| Compound | Theory | Remark | Electronic dielectric constant | Static dielectric constant |
|---|---|---|---|---|
| amorphous Al72Ta28 oxide | r2SCAN+rVV10 | a learned potential made the glass | 3.20 | 10.6 |